First-principles data

## PdSbSe (P213), neutral N interstitial, 24-atom cell, from the pure elements
r2SCAN results
remark: doubtful: it includes the strain energy of another functional's geometry
defect formation enthalpy ΔHf: 3.10 eV

## LaRh₂B₂C (I4/mmm, #139), La-site Ba, site fraction 1/5
PBEsol results
cell length a: 3.862 angstrom
cell parameter along the c axis: 10.31 angstrom
average bond length at the dopant site (4 nearest neighbors): 2.827 angstrom
relative variation of the volume per atom: 1.065 %

## D022 vanadium trialuminide (100), film 9.4 angstroms in thickness
r2SCAN results
E_vac − EF: 4.41 eV

## TiVC2 (P4/mmm), (110) surface, 12.6 Å film
PBE results
E_vac − EF: 4.10 eV

## alpha-MgCl2 (R-3m), sheet, 2 layers
PBE+D3(BJ) results
cleavage energy Ecl: 0.20 J/m2

## Be₂TeSe (P-4m2, #115)
r2SCAN results
average volume per atom: 19.9 Å³/atom

## Re₂C (P6₃/mmc, #194), neutral native C interstitial, simulation box of 24 atoms
PBEsol results
displacement d_max of the most displaced host atom: 0.093 angstrom

## IrRhPt₂O₈ (Pmmm, #47)
MACE-MPA-0 (machine-learned potential) results
formation energy from the elements: -0.78 eV per atom

## α-cristobalite silica (P4₁2₁2, #92)
HSE06 results
calculated VBM–CBM gap: 7.56 eV
measured: SiO2 (quartz, P3121): band gap 9.0 eV (approximate)

## Ga₂AlNP₂ (11-20) (P3m1, #156), film 3.6 angstroms in thickness
PBEsol results
CBM depth below vacuum: 3.62 eV

## CdHgTe₂ (11-20) (P3m1, #156), film 4.6 angstroms in thickness
LAK results
CBM depth below vacuum: 3.38 eV

## SnMoSeS₃ (Pm, #6)
r²SCAN+rVV10 results
calculated VBM–CBM gap: 0.00 eV

## Ta₅Sb₂As₂ (C2/m, #12)
r²SCAN+rVV10 results
remark: doubtful: it includes the strain energy of another functional's geometry
formation energy from the elements: -0.42 eV per atom

## YScAl₂N₄ (I-4m2, #119)
revPBE results
calculated VBM–CBM gap: 1.05 eV

## cubic magnesium germanide
SCAN results
remark: doubtful: it includes the strain energy of another functional's geometry
formation energy from the elements: -0.32 eV per atom
measured: formation enthalpy -115.2 kJ/mol, or -0.398 eV/atom (cubic, 298 K)

## C49 zirconium disilicide (001), film 5.5 angstroms in thickness
PBEsol results
remark: doubtful
electronic density of states near the Fermi level (within about 0.2 eV): 0.477 states/eV per atom

## In₂AlAs₃ (Pm, #6)
r2SCAN results
effective mass of electrons: 0.06 m0

## Cd₅S₃Se₂ (Cm, #8)
PBE results
formation energy from the elements: -0.64 eV per atom

## khatyrkite (Al₂Cu), Cu-site Au, site fraction 1/8
PBE results
remark: doubtful: it includes the strain energy of another functional's geometry
ΔE_sub: -0.13 eV

## GaAlB2N4 (Amm2), neutral N vacancy (next to 2 Al and 2 B), 32-atom cell
r²SCAN+rVV10 results
M_tot per cell: 1 Bohr magnetons
highest spin magnetic moment among all atomic sites: 0.170 Bohr magnetons

## LaSiGeNbO₈ (I-4m2, #119)
r2SCAN results
bulk modulus B0: 190 GPa

## orthorhombic dinickel silicide (010), film 3.7 angstroms in thickness
PBE results
remark: doubtful: it includes the strain energy of another functional's geometry
surface energy per unit area: 2.00 J/m2

## InGaAlSb₃ (Imm2, #44), neutral Ga-on-In antisite defect, simulation box of 30 atoms
r²SCAN+D3(BJ)-ATM results
calculated widest gap in the density of states around EF: 0.627 eV
calculated ε(lowest unoccupied) − ε(highest occupied): 0.627 eV

## CrGeTe2 (Pnnm), (001) surface, 4.0 Å film
PBEsol results
surface energy per unit area: 0.33 J/m2